{"formula": "(010)-oriented Co1 Si1 Zr2 surface", "sg": "Pmc21, no. 26", "case": "5.3 Å film", "xc": "HSE", "remark": "doubtful: it includes the strain energy of another functional's geometry", "E_surf [J/m²]": 2.26}
{"formula": "nickel(III) phosphate (NiPO4)", "sg": "I41md, no. 109", "xc": "PET-OMat-S (machine-learned potential)", "maximum zone-centre phonon frequency ω_max of the modelled cell [1/cm]": 872.7}
{"formula": "In2GaAl3N6", "sg": "Pm", "case": "neutral In vacancy (site 2 of 2), 24-atom cell", "xc": "r2SCAN+D4", "total magnetization of the cell [μB]": 3, "largest on-site spin moment [μB]": 0.651}
{"formula": "(001)-oriented Bi1 Ca1 Cu1 surface", "sg": "P4/nmm, no. 129", "case": "13.8 Å film", "xc": "LDA", "E_surf [J/m²]": 0.51}
{"formula": "Ba4Au3Zn", "sg": "Pmm2", "xc": "PET-OMAD-S (machine-learned potential)", "cell volume per atom [Å3/atom]": 32.5}
{"formula": "In2 Pd8 Zn1", "case": "(110)-oriented film, about 12 Å thick (on the ordered crystal's own axes), with Tl for the outermost In", "xc": "GGA-PBEsol", "density of states within about 0.2 eV of the Fermi energy [states/eV per atom]": 0.493}
{"formula": "P4 S1 Y5", "case": "(100)-oriented film, about 9 Å thick ({310} on the underlying cubic axes)", "xc": "GGA-PBEsol", "unit cell dimension a [Å]": 5.577, "cell length b [Å]": 8.819, "average distance from each atom to its closest neighbor [Å]": 2.704, "geometric thickness (center to center of the outermost atoms) [Å]": 8.076}
{"formula": "(100)-oriented Au3 Bi2 Sb1 surface", "sg": "Cmcm, no. 63", "case": "20.4 Å film", "xc": "AM05", "remark": "doubtful: it includes the strain energy of another functional's geometry", "E_surf [J/m²]": 0.67}